crystal, system, theory, remark, peak cross-section of the O K-edge absorption (1st of 3 peaks) [Mb], peak cross-section of the O K-edge absorption (2nd of 3 peaks) [Mb], peak cross-section of the O K-edge absorption (3rd of 3 peaks) [Mb]
low-density non-crystalline InGaZnO₄ (mass density 5.24 g/cm³), "O atom (neighbours Ga at 1.87 Å (which has 4 O), Ga at 1.90 Å (4 O), In at 2.23 Å (6 O)), defect-free, quenched sample 1, 1 eV broadening, energy scale calibrated to ZnO's measured peak", LAK with a full core hole on r2SCAN geometries, not checked against measurements; a learned potential made the glass, 1.32, 0.52, 0.33